Simulation summary

We ran DFT-r2SCAN on Ta/Cu(100) interface with fcc Cu and a thin melt-quenched Ta layer (26×10¹⁴ atoms/cm² in the layer, 2-sample average, 102 Å² lateral cell) (remark: a learned potential made the layer) and found that its average interfacial Cu-Ta bond length (added atoms to substrate) is 2.84 angstrom.